Calculated properties

When PdNi3K2F12 in #166 is calculated with r2SCAN+U, the enthalpy of formation is -2.25 eV atom⁻¹.
When NaCaGeO3(OH) in P21 is calculated with r²SCAN, the enthalpy of formation is -2.17 eV atom⁻¹.
We ran r²SCAN on La8Ge5S in #82 and found that its enthalpy of formation is -1.12 eV atom⁻¹.
We ran r²SCAN on Sc6C3S in #11 and found that its enthalpy of formation is -0.90 eV atom⁻¹.
We ran r²SCAN on CrRu2Ge in #123 and found that its enthalpy of formation is -0.20 eV atom⁻¹.
When C13H11ClN2OPt in #2 is calculated with r2SCAN+rVV10, the enthalpy of formation is -0.10 eV atom⁻¹.
When PaPu4S5 in P-1 is calculated with r²SCAN, the enthalpy of formation is -2.10 eV atom⁻¹.
We ran r2SCAN+rVV10 on C14H16N2O6Zn in #14 and found that its enthalpy of formation is -0.43 eV atom⁻¹.
We ran r²SCAN on SrLaPt10 in Pmmm and found that its enthalpy of formation is -0.72 eV atom⁻¹.
We ran r2SCAN+U on Cu2K2CsF7 in #139 and found that its enthalpy of formation is -2.46 eV atom⁻¹.
We ran r²SCAN on Y3Os4Si12 in Cmce and found that its enthalpy of formation is -0.59 eV atom⁻¹.
When SnSr2S5 in #18 is calculated with r²SCAN, the enthalpy of formation is -1.46 eV atom⁻¹.
We ran r²SCAN on Al2CuRh4Cr in #123 and found that its enthalpy of formation is -0.65 eV atom⁻¹.
We ran r²SCAN on FrOH·H2O in #38 and found that its enthalpy of formation is -1.27 eV atom⁻¹.
We ran r2SCAN+rVV10 on LiCuPa2Se6 in P1 and found that its enthalpy of formation is -1.22 eV atom⁻¹.
We ran r²SCAN on Ni8TiSc3 in #160 and found that its enthalpy of formation is -0.44 eV atom⁻¹.
When C4H3BrN2O in P21/c is calculated with r2SCAN+rVV10, the enthalpy of formation is -0.18 eV atom⁻¹.
We ran r2SCAN+U on RuMnZnO6 in #102 and found that its enthalpy of formation is -1.39 eV atom⁻¹.
When PtZnEu2Ba2O8 in #62 is calculated with r²SCAN, the enthalpy of formation is -2.42 eV atom⁻¹.
When TiMg15 in #187 is calculated with r²SCAN, the enthalpy of formation is 0.04 eV atom⁻¹.
When Fe2LaBaO6 in #225 is calculated with r2SCAN+U, the enthalpy of formation is -2.48 eV atom⁻¹.
We ran r2SCAN+rVV10 on C14H13F3O5 in #2 and found that its enthalpy of formation is -0.50 eV atom⁻¹.
When MgNi3B2 in P6422 is calculated with r²SCAN, the enthalpy of formation is -0.39 eV atom⁻¹.
When InAu2Ba in #166 is calculated with r²SCAN, the enthalpy of formation is -0.64 eV atom⁻¹.